Calculated properties

| compound | theory | result |
|---|---|---|
| a Σ5(310) grain boundary in Mo with C in hole 1 and C in hole 2, in a 3-fold cell | PET-MAD (a learned potential) | GB segregation energy E_seg per defect -1.68 eV; grain boundary energy per unit area 0.505 J m⁻²; excess volume 0.449 angstrom |
| oxygen adsorbed on Nb(110) | BEEF-vdW (Quantum ESPRESSO, free layers: 2, layers: 4) | O adsorption energy at 1/4 ML coverage -4.66 eV; work function change at 1/4 ML -0.05 eV |